Calculated properties

With r2SCAN+rVV10, we obtain for the neutral Te vacancy in Sr2MgCdSb2Te (R3m, rhombohedral) a total magnetic moment change ΔM upon vacancy formation of 0.00 μ_B. Calculations on MnIn15Te7Se16Cl (Cm) with r2SCAN+rVV10 (remark: the magnetic order is undecided) yield a largest atomic magnetic moment of 4.25 μ_B, a saturation magnetic polarisation Js of 0.04 T and a min(E_non-FM) − EFM of -0.2 meV per magnetic atom.